Simulation summary

At the optB88-vdW level, BiYLi₂Te₄ [P2/m] (remark: doubtful: it includes the strain energy of another functional's geometry) shows a ΔH_f of -0.96 eV per atom.
Experiment gives Na2UO4 (α, Pbam) a formation enthalpy of -1892.4 kJ/mol (298.15 K, solution calorimetry). According to BLYP, sodium monouranate (Na₂UO₄) [I4/mmm] (remark: doubtful: it includes the strain energy of another functional's geometry) has a ΔH_f of -2.77 eV per atom.
According to PBEsol, AlGa₂In₂Sb₅ [R3m] has a ΔH_f of -0.08 eV per atom.
According to r2SCAN+D4, Al₂Cs₂SeS₃ [Pm] (remark: doubtful: it includes the strain energy of another functional's geometry) has a ΔH_f of -1.51 eV per atom.
According to HSE06, Pt10SnGe [P-1] has a ΔH_f of -0.27 eV per atom.
According to HSE06, Ga₂Al₂In₃SbAs₆ [Cm] has a ΔH_f of -0.41 eV per atom.
At the PET-OMat-S (machine-learned potential) level, Hf₄AsN₂S [P6̄m2] shows a ΔH_f of -1.43 eV per atom.
According to LDA, WSnS₄ [P2/m] has a ΔH_f of -0.55 eV per atom.
According to r²SCAN, TiCu2Si [F-43m] has a ΔH_f of -0.18 eV per atom.
According to r2SCAN+rVV10, Hg₆S₂Te₃Se [P1] has a ΔH_f of -0.19 eV per atom.
At the PET-OMat-S+D3(BJ) (machine-learned potential) level, Al₂Be₂Si₂P₃N₃ [P1] shows a ΔH_f of -0.68 eV per atom.
At the LDA level, LaYSb2B2N2 [P4mm] shows a ΔH_f of -0.50 eV per atom.
At the RPA@r2SCAN level, HfRu2Sb2 [I4/mmm] shows a ΔH_f of 0.09 eV per atom.
According to MACE-MPA-0 (machine-learned potential), AuMg₂Eu [Cmcm] has a ΔH_f of -0.50 eV per atom.
At the RPA@r2SCAN level, Ir₂VTa [I4̄m2] shows a ΔH_f of -0.53 eV per atom.
At the SevenNet-0+D3(BJ) (machine-learned potential) level, Hg₂SiS₄ [I4̄2m] shows a ΔH_f of -0.46 eV per atom.
At the MACE-MPA-0 (machine-learned potential) level, Y2InSbO7 [Ama2] shows a ΔH_f of -2.65 eV per atom.
According to r2SCAN+SOC, Ba2Zn2AsSbF2 [P4mm] has a ΔH_f of -2.05 eV per atom.
According to MS1, Ga₃Ca [Pm3̄m] has a ΔH_f of -0.29 eV per atom.
At the AM05 level, Ca₄SbAs [P4/mmm] shows a ΔH_f of -0.78 eV per atom.
According to MS-PBEl, Ge₃Si₅ [R3m] has a ΔH_f of 0.02 eV per atom.
According to HSE06, Mo₃WTa [I4mm] has a ΔH_f of -0.14 eV per atom.
At the PBEsol level, Mo₅V₂Ta [I4/mmm] shows a ΔH_f of -0.12 eV per atom.
At the r2SCAN+rVV10 level, FrOsF6 [R-3] shows a ΔH_f of -2.43 eV per atom.
When AgInTe2 (I-42d) is measured, the formation enthalpy is -123 kJ/mol. At the r²SCAN level, silver indium telluride (AgInTe₂) [P4̄m2] shows a ΔH_f of -0.37 eV per atom.
At the LAK level, InAuNi₂ [P4/mmm] (remark: doubtful: it includes the strain energy of another functional's geometry) shows a ΔH_f of 0.01 eV per atom.
According to HSE06, Pt₁₀SiGe [P1̄] has a ΔH_f of -0.30 eV per atom.
At the AM05 level, BiSr₂Cl [R3̄m] shows a ΔH_f of -1.58 eV per atom.
According to LDA, In₂Ga₂P₃Bi [Cmm2] has a ΔH_f of -0.13 eV per atom.
At the MS1 level, HfThSi2O8 [I-4m2] shows a ΔH_f of -3.31 eV per atom.
At the r²SCAN level, GaYCu₂S₄ [I4̄] shows a ΔH_f of -1.06 eV per atom.
At the PBEsol level, V₂CdCaO₇ [C2] shows a ΔH_f of -2.43 eV per atom.